Compound & Symmetry & Functional & Enthalpy of formation [eV atom⁻¹] & observed \\
\hline
tetragonal RuTcO$_{4}$ & P$\bar{4}$2$_{1}$m & SCAN & -1.5 & - \\
orthorhombic BiPO$_{4}$ (bismuth orthophosphate) & Pnma & r2SCAN meta-GGA & -2.1 & BiPO4 (monoclinic, P21/c): formation enthalpy -1173 kJ/mol \\